Calculated properties

derived from G0W0 from HSE06 predicts that W3RhScO12 in R-3, #148 (start: HSE06) has a widening of HSE06's gap by G0W0 of 0.89 eV.
r2SCAN+U predicts that Mn7Er8O24 in P-1, #2 (remark: 4f moments left out) has a largest atomic moment of 3.34 μB, a magnetisation of 0.68 T, a size of the spin polarisation at Fermi level of 100 % and a lead of parallel spins over the best other order of 14 meV per magnetic atom.
r2SCAN gives TaScSr4O8 in Cmmm, #65 a density of 5.70 g/cm³, an energy above competing phases of 13 meV/atom and a cohesive energy of 6.33 eV/atom.
r2SCAN predicts that CaMoO3 in P-1 has a bulk modulus of 148 GPa.
r2SCAN+U predicts that MgV3Si2O8 in C2/c (remark: not an altermagnet) has a spin polarisation of a current along its best direction of 0.00 %, a largest altermagnetic splitting of 0.00 eV and a mean altermagnetic splitting of 0.000 eV.
r2SCAN+rVV10 predicts that PmTaBr8 in P-1 has a formation energy of -1.48 eV per atom.
r2SCAN gives Ga2Be3Co4 in P4/mmm, #123 (remark: the magnetic order is undecided) a largest atomic moment of 0.82 μB, a magnetisation of 0.00 T and a size of the spin polarisation at Fermi level of 0.00 %.
r2SCAN gives TcFe10NiBaO19 in P6_3mc, #186 a net magnetic moment of 0.59 μB per atom.
r2SCAN gives MgAg4CaO4 in C2, #5 a volume of 17.3 Å³ per atom.
r2SCAN predicts that CaSO4 in P-6, #174 has a net magnetic moment of 0.00 μB per atom.
HSE06+D3 predicts that Mn3SbAs in P3m1 has a volume of 20.2 Å³ per atom.
r2SCAN+rVV10 gives YCuNiS4 in P21/m a volume of 17.0 Å³ per atom.
r2SCAN gives ZnY2SrO5 in P6_3/mmc, #194 a computed least direct gap of 2.25 eV.
r2SCAN+U predicts that WO2 in C2/c has a formation energy of -1.82 eV per atom. As measured, WO2 (monoclinic, P21/c) has a formation enthalpy of -589.5 kJ/mol (298 K).
r2SCAN+rVV10 predicts that Mg2BiSe3F in C2/m, #12 has a density of 5.66 g/cm³, an energy above competing phases of 87 meV/atom and a cohesive energy of 3.70 eV/atom.
r2SCAN+U+rVV10 predicts that MnCdGeO4 in P4_122, #91 has a largest atomic moment of 4.21 μB, a magnetisation of 0.00 T and a lead of parallel spins over the best other order of -12 meV per magnetic atom.
r2SCAN+U gives NiSiO4 in C2/m, #12 a density of 3.95 g/cm³ and an energy above competing phases of 72 meV/atom.
PBEsol+DMFT at 600 K with a fixed double counting predicts that HfTiCrMn3 in R3m (double counting: fixed, bands: pbesol, kelvin: 600) has a magnetic ions' share of the states at the poorer edge of the gap by DMFT, taken as 0 if there is no gap or a wide band sets it of 0.00 %.
r2SCAN+rVV10 predicts that CdSr2O2I2 in P2_1/c, #14 has a volume of 25.0 Å³ per atom.
r2SCAN+U predicts that La2MnTiO6 in P21/c has a volume of 12.8 Å³ per atom.
r2SCAN+rVV10 gives Mg2OCN2 in P-4m2, #115 a net magnetic moment of 0.00 μB per atom.
r2SCAN predicts that NbFe2Rh3 in C2/m has a volume of 14.0 Å³ per atom.
r2SCAN gives BaIrO4 in P1 a computed band gap of 0.44 eV.
r2SCAN+U gives MgV2B2O6 in Pnnm, #58 a formation energy of -2.59 eV per atom.
r2SCAN+rVV10 gives PtNiS2 in P4_2/m, #84 a computed least direct gap of 0.15 eV.
r2SCAN predicts that GaZnMn6Nb4 in P-3m1, #164 has a formation energy of -0.13 eV per atom.
r2SCAN predicts that OsTcB4(10-10) surface in P-6m2, #187 has a surface energy of 2.91 J/m².
r2SCAN gives PtHf3C2 in Cmcm, #63 a formation energy of -1.03 eV per atom.
G0W0 from r2SCAN predicts that SrRbSi2NH6F22 in P1, #1 has a least direct gap by G0W0 from r2SCAN of 10.90 eV and an excess of the least direct gap over the band gap by G0W0 from r2SCAN of 0.00 eV.
r2SCAN+rVV10 predicts that RuSF2 in C2/m has a volume of 15.0 Å³ per atom.
LAK predicts that K4RbCsP2 in R-3m, #166 has a net magnetic moment of 0.00 μB per atom.
r2SCAN+rVV10 gives SnZn2SbAsTe(01-12) surface in P3m1, #156 a surface energy of 0.55 J/m².